Compound  Case  Functional  Remark  Stable charge state at the Ge VBM [e]  Equilibrium charge state at EF = EC in Ge [e]
Ge monovacancy near the interface between HfO₂ and Ge(001)  4.7 Å into the Ge from interface 1, the upper (001) face of Ge against HfO2, at a site bonded to 4 Ge  r2SCAN meta-GGA  one site in one model; shallow levels aren't counted  -1  -2
(V_O + 2H) defect near the interface of Al₂O₃ with the Ge(001) substrate  0.4 Å into the amorphous Al2O3 from interface 1, the upper (001) face of Ge against Al2O3  HSE06 hybrid DFT  one site in one model; shallow levels aren't counted; the passivant doesn't stay bonded at the defect; includes a wider rearrangement of the stack; its rebonding leaves an atom further out short of a bond  2  0.00